DFT results

DFT-PBEsol gives a HfNi7As2(100) slab (I4/mmm, tetragonal) (5.6 Å thick) an E_vac − E_F of 4.50 eV.